DFT results

Cl replacing O (Cl_{O}) in TmRbO2 (R-3m) was studied in HSE06 (remark: further charges may be stable; 4f levels left out), where its donor level (1+/0) above Ev equals 5.12 eV and its donor level (1+/0) below Ec equals 0.04 eV.